Calculated properties

ordered In0.5Ga0.5N (space group P-4m2, no. 115), uniaxial strain ε = +2% along [100]; DFT (PBE); lattice constant c: 4.783 Å; density ρ: 6.324 g/cc; average nearest-neighbour interatomic distance: 2.045 Å; shortest N–neighbor distance in the first coordination shell: 1.999 Å; maximum first-shell bond length around nitrogen: 2.173 Å; avg. transverse strain ε_T: -0.543 %
WTiO5 (space group Pmn21, no. 31), +0.5% isotropic strain within the (001) plane; DFT (PBE); strain energy per atom: 0.447 meV per atom; average in-plane stress (σ_xx + σ_yy)/2 (tensile > 0): 1.031 GPa
In2S2Te (space group I4/mmm, no. 139); DFT (PBEsol); cell length a: 4.815 Å; lattice constant c: 9.867 Å; density ρ: 6.117 g/cc; average nearest-neighbour interatomic distance: 2.798 Å
GeSnSTe (space group R3m); DFT (PBE) (remark: without LO-TO splitting); ω_max(Γ): 198 cm^-1
GaAl2As3 (space group Imm2); PET-OMat-S (machine-learned potential) (remark: without LO-TO splitting); ω_max(Γ): 349 cm^-1
HfZr2O6 (space group Immm); DFT (PBE); electron effective mass: 0.87 mₑ
Si3C5 (space group P-43m, no. 215); PET-OMAD-S (machine-learned potential); empirical-model Hv: 34.75 GPa; isotropic aggregate V_P: 12.82 km/s; speed of sound (shear waves, polycrystal): 8.373 km/s; θ_D^el: 1307 K
ordered Sn0.2Si0.8C (space group I-4m2, no. 119); MACE-MPA-0 (machine-learned potential) (remark: without LO-TO splitting); ω_max(Γ): 815 cm^-1
CuAl2-type dimolybdenum boride; SCAN; calculated energy gap: 0.00 eV; vs experimental value: band gap = 0 eV (a metal, no gap)
ordered Cd0.5Mg0.5Se (space group P3m1, no. 156); optB88-vdW; directionally averaged hole effective mass (harmonic mean): 0.349 mₑ
SrHfO3 (strontium hafnium oxide) (space group Cmcm, no. 63); MS2 (remark: doubtful: it includes the strain energy of another functional's geometry); ΔE (vs. P4/mbm phase): -7.44 meV per atom
ZrHfGe2O8 (space group I-4, no. 82), under an applied pressure of 2.5 GPa; PBE0@PBE; calculated minimum direct band gap: 6.761 eV
LiVI2F (space group P2/m, no. 10); HSE06 hybrid DFT; calculated energy gap: 2.87 eV
ordered InAs0.5P0.5 (space group P-4m2, no. 115), uniaxial strain ε = +2% along [001]; DFT (PBE) (remark: without LO-TO splitting); ω_max(Γ): 277 cm^-1
ordered Mg0.5Zn0.5O (space group P3m1, no. 156), -3% [0001] uniaxial strain, lateral dimensions fixed; SevenNet-l3i5 (machine-learned potential); lowest optical phonon frequency at Γ (imaginary shown as negative): 132.2 cm^-1
Ge3C (space group P-4m2, no. 115); PET-OMAD-S (machine-learned potential); formation energy: 0.48 eV per atom
SnNb2O6 (space group P-3m1, no. 164); DFT (PBEsol); directionally averaged hole effective mass (harmonic mean): 1.592 mₑ
AlGaO3 (space group R3, no. 146), +3% isotropic strain within the (0001) plane; PBE+D3; electron effective mass: 0.30 mₑ
T′-lanthanum copper oxide, uniaxial strain ε = +1% along [100]; DFT (PBEsol); lattice constant c: 12.47 Å; density ρ: 6.846 g/cc; average nearest-neighbour interatomic distance: 2.193 Å; shortest Cu–neighbor distance in the first coordination shell: 1.970 Å; maximum first-shell bond length around copper: 2.001 Å; avg. transverse strain ε_T: -0.341 %; vs experimental value: unstrained La2CuO4 (Cmce): density = 7.03 g/cm³ (single crystal, annealed in N2); unstrained La2CuO4 (tetragonal, I4/mmm): a = 3.814, c = 13.15 Å (tetragonal approximation of orthorhombic structure)
GaB5N4As2 (space group P3m1); GFN1-xTB (tight binding) (remark: without LO-TO splitting); ω_max(Γ): 1076 cm^-1
TaPb2ScO6 (space group Amm2, no. 38), +1% [001] uniaxial strain, lateral dimensions fixed; DFT (PBEsol); calculated energy gap: 2.78 eV
CoFe5Mn (space group Cm, no. 8), +1% isotropic strain within the (100) plane; MEAM (force field); strain energy per atom: 2.661 meV per atom; average in-plane stress (σ_xx + σ_yy)/2 (tensile > 0): 3.570 GPa
nitratine (nitrate of soda), ε_biax = +1.5% in the (0001) plane, all other strains zero; SevenNet-l3i5+D3(BJ) (machine-learned potential); strain energy per atom: 1.472 meV per atom; average in-plane stress (σ_xx + σ_yy)/2 (tensile > 0): 1.217 GPa
Sb2Se2Te, sheet, +2.25% biaxial strain in its plane; revPBE+SOC (remark: doubtful: it includes the strain energy of another functional's geometry); strain energy per atom: -9.218 meV per atom
SnTiSi2O8 (space group P-4m2, no. 115); rigid-ion Morse (force field); Hill shear modulus: 25.99 GPa; VRH-averaged elastic modulus E: 71.91 GPa; elastic stiffness coefficient c11: 151.2 GPa; elastic stiffness coefficient c12: 62.30 GPa; elastic stiffness coefficient c13: 93.12 GPa; elastic stiffness coefficient c33: 125.0 GPa
orthorhombic silicon(IV) sulfide (space group Ibam, no. 72); PBE+D3(BJ); electron effective mass: 0.91 mₑ
h-magnesium monoxide (space group P63/mmc, no. 194); DFT (PBE) (remark: doubtful: it includes the strain energy of another functional's geometry); ΔE relative to the B1 phase: 35.44 meV per atom
Ni2CoFe (space group R3m, no. 160), under an applied pressure of 6 GPa; rSCAN; D(E) averaged from about 0.2 eV below to about 0.2 eV above E_F: 0.905 states/eV per atom; electron spin polarization in an energy window around E_F: -70.58 %; maximum local spin moment: 3.018 Bohr magnetons
GaRbO2 (space group Fd-3m, no. 227), +1% isotropic strain within the (001) plane; HSE06@PBE; calculated minimum direct band gap: 4.242 eV
PbTiCSn (space group Pmm2, no. 25), under an applied pressure of 2 GPa; DFT (PBEsol); D(E) averaged from about 0.2 eV below to about 0.2 eV above E_F: 0.571 states/eV per atom
SnZn2GeN4 (space group Pc, no. 7), under an applied pressure of 2.5 GPa; DFT (PBE); maximum first-shell bond length around germanium: 1.888 Å; relative change in volume ΔV/V_0: -1.637 %
Al2ScLaO6 (space group Imm2, no. 44), +3% isotropic strain within the (010) plane; DFT (PBEsol); calculated energy gap: 3.58 eV